Li₅In₄ (0001) (#164), a half-occupied layer of Li termination above Li and In by r²SCAN => work function 3.05 eV
SnGe₃Te₄ (#160), Ge/Sn site exchange, charge: 0 by r²SCAN+rVV10 => formation energy of a pair of neighbouring anti-site defects -0.13 eV
caesium silver antimony chloride double perovskite (1 1 0), a half-occupied layer of Cl termination above Cs₂AgSbCl₂, from the bulk band edges by HSE06 => E_vac − E_VBM 5.74 eV
Sc₃In₃ZrSe₈ (#166), hafnium on the scandium site by r²SCAN+rVV10 with HSE06 band edges => (+/0) CTL above the VBM 0.28 eV, (+/0) CTL below the CBM 0.01 eV
C₇H₁₂Li₂O₁₁S (1 0 0) (#2), a half-occupied layer of H termination above a half-occupied layer of H₄O₄, H, HO, 2 C, a half-occupied layer of H and O, from the bulk band edges by HSE06 => EA 2.55 eV
Sr2CaP2 (Ibam), P vacancy by DD-RSH-CAM => (3+/2+) CTL above the VBM 0.00 eV, (3+/2+) CTL below the CBM 2.24 eV, (2+/+) CTL above the VBM 0.86 eV, (2+/+) CTL below the CBM 1.38 eV, (+/0) CTL above the VBM 1.81 eV, (+/0) CTL below the CBM 0.43 eV
Zn2Sn2As3P (C2), P vacancy by r²SCAN+rVV10 with HSE06 band edges (remark: further charges may be stable) => ZPL for capture of a valence-band hole (initial charge state -1) 0.57 eV, lattice relaxation energy for hole capture by the -1 charge state 0.13 eV, avg. phonon energy (h⁺ capture at q = -1) 14 meV, Huang–Rhys factor (lower bound) for hole capture in the -1 charge state 9.4, classical barrier ΔE_b for non-radiative hole capture in the -1 charge state 0.35 eV, PL peak position for radiative hole capture by the -1 charge state 0.43 eV
Cd₂Ge₂As₃P (#5), antimony on the germanium site by r²SCAN+rVV10 with HSE06 band edges => (+/0) CTL above the VBM 0.81 eV, (+/0) CTL below the CBM 0.00 eV
MgCN₂ (magnesium carbodiimide) (#166), vacant magnesium site by r²SCAN with HSE06 band edges (remark: further charges may be stable) => (-/2-) CTL above the VBM 1.69 eV, (-/2-) CTL below the CBM 3.40 eV
Ti₂O(PO₄)₂ (1 0 0) (#2), O termination above O by r²SCAN => surface formation energy 0.70 J m⁻²
MgZnS2 (P-4m2), neutral Mg vacancy, Mg-rich by r²SCAN => formation enthalpy 6.06 eV
BaFeF₄ (0 1 0) (#36), F termination above F and Ba by r²SCAN+U => local magnetic moment of the topmost Fe atoms 3.40 μ_B